With mBJ, we obtain for orthorhombic InTaO₄ in Cmmm (using the InVO₄ cell parameters) an electron band mass of 1.01 mₑ. With rev-vdW-DF2, we obtain for trigonal MoReSn₂Se₈ in P3m1 (using the MoReSn₂S₈ cell parameters) a computed VBM–CBM gap of 0.00 eV.